Mn2TeSe (R-3m), neutral Te vacancy, 28-atom cell by PBEsol -> total spin moment per cell 0.002 Bohr magnetons, maximum local spin moment 3.830 Bohr magnetons
trigonal WSiC₂ (P3m1) by PET-OMat-S (machine-learned potential) -> ΔHf 0.31 eV atom⁻¹